{"compound": "gaseous Ta(NtBu)H2", "system": "name: (tert-butylimido)dihydridotantalum", "method": "G0W0@ωB97X-D3(BJ)//ωB97X-D3(BJ)", "remark": "not checked against measurements", "ionization energy of occupied level 13, counted from the highest, degenerate levels grouped [eV]": 22.3, "ionization energy of occupied level 14, counted from the highest, degenerate levels grouped [eV]": 22.8, "ionization energy of occupied level 15, counted from the highest, degenerate levels grouped [eV]": 26.6}
{"compound": "monoclinic HfO2", "space_group": "P21/c", "system": "Al on Hf's site next to In on Hf's site, charge -1, spin 1/2, about C1 symmetry, nucleus: Hf with 7 O at 2.04 to 2.25 Å, 6.69 Å from the atom with the most spin", "method": "r2SCAN on HSE06 geometries", "remark": "this charge is never the stable one", "spin density integrated over the atom's Voronoi cell [electrons]": 0.000}
{"compound": "T-phase (P42/nmc) ZrO2 (001) film with 2 layers of metal ions and vacuum on both sides", "system": "H2O adsorbed on both surfaces at 2 per 26 Å² each, indexed to lattice parameters 3.6, 3.6 and 5.2 Å", "method": "PBEsol on r2SCAN+rVV10 geometries", "remark": "not checked against measurements; it may have no barrier to the lower form; only metastable", "ΔE vs. bulk m-phase (P21/c) and free H2O at 0 K [meV per cation]": -16.7}
{"compound": "gas-phase dissociative electron attachment e⁻ + TeH(OtBu) → Te(OtBu)⁻ + H", "method": "B2GP-PLYP-D3(BJ)//ωB97X-D3(BJ)", "remark": "not checked against measurements", "thermochemical threshold E_th(0 K) [eV]": 0.73}
{"compound": "glassy Ga2O3", "system": "Ga atom (bonded to 5 O; 3.66 Å from the defect) at an O vacancy holding two H (charge 0; as two H on metals; the missing O was bonded to 3 Ga; nearest metals Ga at 1.9 Å, Ga at 2.2 Å, Ga at 2.6 Å, Ga at 2.7 Å and Ga at 2.9 Å)", "method": "HSE06 on r2SCAN geometries", "remark": "such values missed their lab check; a learned potential made the glass", "⁷¹Ga quadrupole coupling constant (C_Q) [MHz]": 23.8}
{"compound": "amorphous In-Ga-Zn oxide (In:Ga:Zn = 3:2:1)", "system": "O atom (of a hydroxyl; neighbours Ga at 1.90 Å (which has 4 O), In at 2.21 Å (6 O); H at 0.976 Å; 0.98 Å from the defect) at interstitial H (charge +1; as a hydroxyl; nearest metals Ga at 2.4 Å, Ga at 2.7 Å, In at 2.8 Å, Ga at 3.1 Å and Ga at 3.4 Å)", "method": "r2SCAN with a full core hole", "remark": "such values missed their lab check; a learned potential made the glass", "O K-edge XAS onset shift vs. the same atom in the defect-free structure [eV]": 1.71, "shift in the center of gravity of the O K-edge absorption relative to the same atom without the defect [eV]": 0.50}
{"compound": "dissociation of adsorbed HCl into Cl* and H* on Ru(0001) at a Cl precoverage of 6.9 nm⁻²", "system": "surface cell area 1.02 nm²", "method": "r2SCAN+rVV10//rev-vdW-DF2", "remark": "the same calculation in rev-vdW-DF2 missed its lab check on clean surfaces' barriers; any barrier to entering the layer is left out; the saddle is mainly another motion than the bond's breaking", "transition-state energy referenced to the vapour-phase reactant [eV]": -0.04}
{"compound": "a-InGaZnO (In:Ga:Zn = 1:3:6)", "system": "O atom (bonded to 1 In, 1 Ga and 2 Zn; to 1 In, 1 Ga and 1 Zn without the defect; 2.96 Å from the defect) at an O vacancy (charge +2; the missing O was bonded to 1 In and 3 Zn; nearest metals Zn at 2.0 Å, Zn at 2.0 Å, In at 2.4 Å, Zn at 2.5 Å and Zn at 2.9 Å)", "method": "HSE06 on r2SCAN geometries", "remark": "such values missed their lab check; a learned potential made the glass; the sign means little, as η is near 1", "nuclear quadrupole coupling constant C_Q of ¹⁷O [MHz]": -3.48}
{"compound": "bare Si(001)-2×1 surface", "system": "reaction Si3H8(g) → Si3H7* + H* (dissociative adsorption) at facing atoms of two dimer rows (bare Si and bare Si), 2.36 nm² surface cell", "method": "r2SCAN+rVV10", "remark": "this method missed its lab check on barriers; no saddle was found; the barrier from the intact adsorbed state is unknown", "energy barrier measured from the start of the path [eV]": 0.00}
{"compound": "rock salt magnesium monoxide", "system": "defect pair of a vacancy on the O sublattice and a substitutional Ti impurity at the Mg site (VO–TiMg), charge -1, spin 3/2, about C4v symmetry, nucleus: Mg with 5 O at 2.12 to 2.13 Å, 3.92 Å from the atom with the most spin", "method": "r2SCAN on HSE06 geometries", "²⁵Mg quadrupolar coupling constant C_Q [MHz]": 0.28, "spin density integrated over the atom's Voronoi cell [electrons]": -0.061}
{"compound": "α-cristobalite SiO2(101) surface with 4.9 single silanol groups per nm²", "system": "C atom (in C8H21HfN2; bonded to 2 H, N and C; C-N 1.46 Å, C-C 1.53 Å; one of 3 alike) of the adsorbed product of the step O-Hf(NEt2)3* → O-HfH(NEt2)2* + EtN=CHMe (earlier: Hf(NEt2)4 binds at O-H and loses NEt2 as HNEt2), surface coverage 0.61 nm⁻²", "method": "PBEsol ΔSCF on r2SCAN+rVV10 geometries", "remark": "not checked against measurements; the product may have lower forms", "core-level C 1s binding-energy shift (relative to C bonded to 2 H, N and C in gaseous Hf(NEt2)4, a mean over 8 such atoms) [eV]": -0.11}
{"compound": "conversion of 5 TiI4 and 30 SiH2Cl2 gas molecules into one formula unit of solid Ti5Si3 plus 20 SiCl3I, 16 H2 and 7 SiH4 in the gas phase", "method": "r2SCAN+rVV10//rev-vdW-DF2", "remark": "this method missed its lab check, putting depositions too far uphill", "reaction energy without zero-point or thermal corrections [eV]": 3.73, "ΔG_rxn (200 °C, each gas at 1 bar) [eV]": 0.95, "ΔG_rxn (300 °C, each gas at 1 bar) [eV]": 0.53, "ΔG_rxn (400 °C, each gas at 1 bar) [eV]": 0.08}
{"compound": "interstitial-type O defect near the boundary of non-crystalline HfO2 on non-crystalline Al2O3", "system": "site 3.2 Å deep on the a-HfO2 side of interface 2, coordination 1 Al + 1 Hf + 1 O for q = +2, 1 Al + 2 Hf for q = -2", "method": "r2SCAN", "remark": "one site in one model; a metastable level in HSE06; the same calculation in HSE06 missed its lab check", "(0/-1) charge transition level above the VBM of amorphous HfO2 [eV]": 1.35}
{"compound": "gaseous IrF2(NH2)", "system": "name: amidodifluoroiridium", "method": "binary-encounter-Bethe (BEB) theory on G0W0 levels//ωB97X-D3(BJ)", "remark": "not checked against measurements", "total cross section for ionization by electron impact at 70 eV [Å²]": 11.4, "total cross section for ionization by electron impact at 100 eV [Å²]": 11.5, "total cross section for ionization by electron impact at 200 eV [Å²]": 9.81, "total cross section for ionization by electron impact at 500 eV [Å²]": 6.14, "total cross section for ionization by electron impact at 1000 eV [Å²]": 3.82}
{"compound": "the gas-phase protolysis Co(CH2CHCH2)(CO)3 + HI → CoI(CO)3 + CH3CHCH2", "method": "ωB97M-V//ωB97X-D3(BJ)", "remark": "this method missed its lab check on transition metals' reaction enthalpies", "298 K reaction enthalpy [kJ/mol]": -107.7, "Gibbs free energy of reaction at 100 °C and 1 bar [kJ/mol]": -133.2, "Gibbs free energy of reaction at 200 °C and 1 bar [kJ/mol]": -139.5, "Gibbs free energy of reaction at 300 °C and 1 bar [kJ/mol]": -145.6, "Gibbs free energy of reaction at 400 °C and 1 bar [kJ/mol]": -151.6}
{"compound": "gaseous InF2I", "system": "name: difluoroiodoindium", "method": "binary-encounter-Bethe (BEB) theory on G0W0 levels//ωB97X-D3(BJ)", "remark": "not checked against measurements", "Maxwellian EII rate coefficient at kT_e = 2 eV [m³/s]": 2.2e-16, "Maxwellian EII rate coefficient at kT_e = 3 eV [m³/s]": 2e-15, "Maxwellian EII rate coefficient at kT_e = 5 eV [m³/s]": 1.3e-14, "Maxwellian EII rate coefficient at kT_e = 10 eV [m³/s]": 7.1e-14}
{"compound": "gallium zinc oxide (amorphous, 5 Ga per 1 Zn)", "system": "O atom (bonded to 3 Ga at 1.85 to 2.05 Å), non-defective cell, melt-quench realization 7", "method": "r2SCAN", "remark": "such values missed their lab check; a learned potential made the glass", "nuclear quadrupole coupling constant C_Q of ¹⁷O [MHz]": 5.87, "asymmetry parameter η of the electric field gradient tensor": 0.20}
{"compound": "RhCl(CO)2* → RhCl(CO)* + CO* on the Al/Rh-terminated RhAl(110) surface with 15.8 preadsorbed Al atoms/nm²", "system": "surface cell area 1.01 nm²", "method": "RPBE//rev-vdW-DF2", "remark": "the surface itself rearranges; a bond is so stretched that an adsorbate may be little more than its pieces; an adsorbed state may be short-lived; it may split as it lands; the barrier may be far too high, as the path may not begin at the reactant's lowest pose; the saddle has no imaginary mode on a rigid slab", "forward activation barrier from the adsorbed reactant [eV]": 0.33}
{"compound": "amorphous In-Ga oxide (In:Ga = 1:2)", "system": "O atom (bonded to 1 In and 2 Ga; 3.58 Å from the defect) at interstitial H (charge -1; as a hydroxyl; nearest metals Ga at 2.5 Å, In at 2.6 Å, Ga at 2.8 Å, In at 2.9 Å and Ga at 2.9 Å)", "method": "r2SCAN", "remark": "not checked against measurements; a learned potential made the glass; metals trap two of the electrons, and in HSE06 such forms are almost never as stable as charge +1; includes a lasting rearrangement of the glass; without the cell's charged background, about 0.2 eV higher per unit of positive charge; with the core hole its sign may differ", "initial-state O 1s core-level shift (CLS) from the mean O binding energy in the defect-free film [eV]": 0.29, "initial-state O 1s core-level binding energy shift relative to the same atom in the defect-free structure [eV]": 0.28}
{"compound": "rhombohedral barium metatitanate", "system": "P interstitial (P_i)", "method": "DD-RSH-CAM", "remark": "a lower state may be missing; this method missed its lab check on levels", "emission FWHM at 300 K for hole capture in charge state +2 [eV]": 0.80}
{"compound": "the reaction Rh(MeCp)(chd)* → Rh(MeCp)* + chd* on Rh(111) precovered with 1.3 (MeCp) per nm²", "system": "1.57 nm² cell, chd: 1,3-cyclohexadiene", "method": "RPBE//rev-vdW-DF2", "remark": "the barrier may be too high, as the path starts above the reactants' lowest state; the saddle is mainly another motion than the bond's breaking", "transition-state energy referenced to the vapour-phase reactant [eV]": 2.51}
{"compound": "one nitrogen atom introduced into the amorphous W4N structure", "system": "one cell, highest saddle on the easiest endless route, nearby W at 1.91, 1.96, 2.03, 2.17 Å, excluding ZPE", "method": "PBEsol on rescaled r2SCAN geometries", "remark": "not checked against measurements; the glass itself settled at a site, which makes this unsure; the glass itself settled at a saddle, which makes this unsure; exchange with the host's own atoms wasn't searched, and may be easier; for H in metallic glasses such barriers are mostly above the measured ones; a learned potential made the glass", "activation barrier for diffusion [eV]": 2.27}
{"compound": "the reaction HCN* → CN* + H* on Al/Cu-terminated η2-CuAl(001) (axes b < c < a)", "method": "rev-vdW-DF2", "C–H distance in the transition state, breaking bond [angstrom]": 1.29, "magnitude of the imaginary frequency at the transition state in the rigid-slab approximation [cm^-1]": 219, "net Bader charge of the adsorbate at the transition state [e]": -1.46, "ZPVE correction to the forward barrier height [eV]": -0.14}
{"compound": "ZnSnO3 with an amorphous structure", "system": "reaction Sn-O + H2 → Sn-H + H-O of one molecule with one Sn-O bond, at the bond with the lowest-energy activated complex found", "method": "r2SCAN+rVV10", "remark": "barely checked against measurements; a learned potential made the glass; probably about 0.2 eV too low, to judge by coupled cluster on molecules; the search is unsure in glasses with a metal; reducing the cations instead may be far more favourable; the molecule may have easier ways to react; the attacked bond doesn't fully break; a higher saddle may lie on the way", "reaction barrier measured from the molecule's most stable state beside the bond [eV]": 0.44}
{"compound": "the reaction AlI3* → AlI2* + I* on Al/Ni-terminated NiAl(110) precovered with 1.2 iPr-amd per nm²", "system": "1.64 nm² cell, iPr-amd: N,N'-diisopropylacetamidinate", "method": "r2SCAN+rVV10//rev-vdW-DF2", "remark": "the same calculation in rev-vdW-DF2 missed its lab check on clean surfaces' barriers; a bond is so stretched that an adsorbate may be little more than its pieces; an adsorbed state may be short-lived; it may split as it lands; no saddle was found on the path", "energy barrier of the proposed pathway from the adsorbed reactant [eV]": 0.08}
{"compound": "elementary reaction CH3NC(CH3)NCH2* → CH3NC(CH3)N* + CH2* on the Sc–Si termination of ScSi(010) (indices for a cell with c < a < b)", "method": "harmonic transition-state theory on optB88-vdW//rev-vdW-DF2", "remark": "the same calculation in rev-vdW-DF2 missed its lab check on barriers", "log10 k_fwd (s⁻¹) at 200 °C": 1.4, "log10 k_fwd (s⁻¹) at 300 °C": 3.6, "log10 k_fwd (s⁻¹) at 400 °C": 5.1, "log10 k_b (s⁻¹ per site, unit coverages) at 300 °C": 0.5, "reactive sticking coefficient at 300 °C (log10)": 0.0}
{"compound": "β-Si3N4(0001) with 6.0 F and 6.0 NH per nm²", "system": "etch step (*N)2SiF2 + HF(g) + HF(g) → (*N)SiF3 + *NH + HF(g) (HF breaking the Si-N back bond, with a second HF as the proton's relay; once the site has reacted with 1 HF; the site also has a dative bond to *NH2), 1.50 nm² cell", "method": "r2SCAN+rVV10", "remark": "not checked against measurements", "E_coads (both molecules before reaction, negative when bound) [eV]": -1.19}
{"compound": "Si2N2O", "space_group": "Cmc21", "system": "Ni on Si's site, charge +1, spin 5/2, about C1 symmetry, nucleus: O with 1 Si at 1.61 Å and 1 Ni at 1.75 Å, 1.75 Å from the atom with the most spin", "method": "HSE06", "l = 1 component of the spin population in the atom's PAW sphere [electrons]": 0.220}
{"compound": "a bilayer of H-MoSTe (S-Mo-Te from the bottom) in AbA AcA stacking", "system": "sites lettered from the bottom, anions in capitals", "method": "optB86b-vdW", "remark": "not checked against measurements; rough, as the gap is nearly or fully closed", "Δφ (electrostatic potential in vacuum, above minus below) [mV]": 2581.0}
{"compound": "La/Ta co-substituted Pca2₁ Hf0.5Zr0.5O2 (La on 6.25% of cation sites, Ta on 6.25% of cation sites)", "system": "(001) film with ε_xx = ε_yy = -2% in the film plane, one Hf14Zr14La2Ta2O64 SQS supercell, homogeneous reversal, former spacer layers carrying the polarization afterwards and former polar layers acting as spacers", "method": "r2SCAN+rVV10", "cell volume per cation at the saddle point [Å^3]": 33.20, "calculated VBM–CBM gap (at the transition state) [eV]": 4.25}
{"compound": "pristine Mo(110) slab", "system": "band of the bend of CH bonded to two C and N (the higher in wavenumber of 2 such; 2 modes per cell) at the reacting site after the step SiH3(NiPr2) → SiH3* + NiPr2*, cell area 1.1 nm²", "method": "r2SCAN+rVV10", "remark": "such values missed their lab check in r2SCAN+rVV10; the product may have lower forms", "intensity-weighted average harmonic wavenumber [cm^-1]": 1333}
{"compound": "NH adsorbed on Ir(100)", "system": "surface cell area 1.19 nm²", "method": "rev-vdW-DF2", "remark": "the surface itself rearranges; at best metastable in rev-vdW-DF2; a forced packing, past saturation", "φ (coverage 14.3 nm⁻²) [eV]": 3.17, "mean Bader charge per adsorbate at 14.3 per nm² [e]": -0.57}